Computed values

Task: estimate the r2SCAN+rVV10 result for HfNiBi (F-43m, cubic).
Answer: bulk modulus 121 GPa

Q: What does r2SCAN give for the (001) facet of MgBeSn₂P₄ (I-4, tetragonal) (remark: may be polar)?
A: The surface energy is 1.0 J/m2.

Q: What does r2SCAN give for the (10-10) surface of Zr3AlC2 MAX phase (P63/mmc)?
A: The work function is 3.4 eV.

Q: What does r2SCAN give for Bi₄GeS₇ (C2/m, monoclinic)?
A: The density-of-states mass of the electrons is 0.34 mₑ, the density-of-states mass of the holes is 1.43 mₑ, the mean hole mass in r2SCAN is 0.75 mₑ, the electrons' least distance to the next band, among the states near their edge is 0.18 eV, the electron mass in the lightest direction is 0.15 mₑ and the electron mass in the heaviest direction is 0.81 mₑ.

Task: estimate the r2SCAN result for Zr₂TiRh₃ (P4/mmm, tetragonal).
Answer: formation energy -0.8 eV/atom

Task: estimate the r2SCAN result for Y₅AsS₄ (Immm, orthorhombic).
Answer: density 4.93 g/cm³, energy above competing phases 3 meV/atom, cohesive energy 5.71 eV/atom and states at Fermi level 0.42 per eV per atom

Task: estimate the r2SCAN+rVV10 result for the (100) facet of Cu₇Au (P4/mmm, tetragonal).
Answer: surface energy 1.9 J/m2

Task: estimate the r2SCAN result for the (210) facet of C15 ZrFe₂ (Fd-3m, cubic).
Answer: surface energy 2.5 J/m2

Q: What does G0W0@r2SCAN (with r2SCAN's spin-orbit coupling added) give for chalcopyrite ZnSnP₂?
A: The calculated least direct gap by G0W0 with spin-orbit coupling is 1.64 eV and the calculated excess of the least direct gap over the band gap by G0W0 with spin-orbit coupling is 0.00 eV.

Task: estimate the r2SCAN result for TaMnIr₂ (Fm-3m, cubic).
Answer: bulk modulus 245 GPa

Task: estimate the r2SCAN+rVV10 result for TiB₁₂ (Fm-3m, cubic) (non-spin-polarized).
Answer: volume 8 Å³/atom

Q: What does r2SCAN give for La2MgCrO6 (P-1)?
A: The calculated band gap is 0.5 eV.

Task: estimate the the study of adsorption in HSE06+D4 (starting from r2SCAN's structures) result for the (100) facet of ordered Hf₀.₅Zr₄.₅In (Amm2, orthorhombic).
Answer: adsorption energy of H by HSE06+D4 -1.47 eV, adsorption energy of OH by HSE06+D4 -2.705 eV and adsorption energy of H less that of OH by HSE06+D4 1.24 eV

Q: What does r2SCAN give for monoclinic AlNbO₄?
A: The shear modulus is 82 GPa and the Young's modulus is 216 GPa.

Task: estimate the r2SCAN result for TaOI₂ (C2/m, monoclinic).
Answer: electronic permittivity by r2SCAN 6.50

Q: What does r2SCAN+rVV10 give for Na₃NiF₆ (P2₁/c, monoclinic)?
A: The density is 3.40 g/cm³, the energy above competing phases is 0 meV/atom and the cohesive energy is 4.00 eV/atom.

Q: What does r2SCAN give for Sr₃Cu₂Ge₃ (Cmcm, orthorhombic)?
A: The bulk modulus is 50 GPa.

Q: What does r2SCAN+rVV10 give for Y₄BS₃ (R-3m, rhombohedral)?
A: The volume is 21 Å³/atom.

Task: estimate the r2SCAN result for neon at an interstitial site in La₃Co (Pnma, orthorhombic).
Answer: binding energy of one added Ne atom -1.69 eV, volume that one added Ne atom takes up 19.4 Å³ and change of the cell's net moment with one Ne atom added 1.12 μB

Task: estimate the r2SCAN result for the (111) surface of L12 Mn3Ge (Pm-3m).
Answer: surface energy 1.3 J/m2

Task: estimate the r2SCAN result for the (100) facet of Ti₄O (Pmmm, orthorhombic).
Answer: adsorption energy of CO by r2SCAN -4.034 eV

Task: estimate the r2SCAN result for the (3-2-12) facet of VSi₁₅N₃₂ (R-3, rhombohedral).
Answer: surface energy 2.9 J/m2

Task: estimate the r2SCAN result for the (120) facet of Sc₂Ti₃Ge₄ (Pnma, orthorhombic).
Answer: work function 4.0 eV

Q: What does r2SCAN+rVV10 give for Ca₉Sn₃O₂ (P4/mmm, tetragonal)?
A: The magnetic moment is 0.0 μB/atom.